Simulation summary

When Mg at an interstitial site in rhombohedral Bi2Se3 is calculated with r2SCAN+rVV10, the Bader charge of the Mg atom in charge state +2 is 1.67 e.
We ran r2SCAN+rVV10 on a neutral Mg atom on Al's site in clean AlN(11-20) slab (cell area 1.07 nm²) (remark: charges from the smooth valence density) and found that its Bader charge of the Mg atom (in the top atomic layer) is 1.63 e, its Bader charge of the Mg atom (in the second atomic layer) is 1.62 e, its Bader charge of the Mg atom (in the fourth atomic layer) is 1.61 e and its Bader charge of the Mg atom (in the fifth atomic layer) is 1.61 e.